formula	method	shortest distance across [Å]	interface dipole [eV]
tetragonal BaCu₂O₂(001) with a body-centered cubic Mo(110) overlayer	r2SCAN+rVV10	1.87	2.60
Cmcm YGe3(010) on F-43m GaAs(100), fit 2	r2SCAN+rVV10	2.55	-1.55
chalcopyrite MgGeP₂(100) with an InSe(0001) [P6̄m2] overlayer	r2SCAN+rVV10	2.98	-0.149
cubic CdS(110) with a β-Ta₂N(112̄1̄) overlayer	r2SCAN+rVV10	2.49	-0.205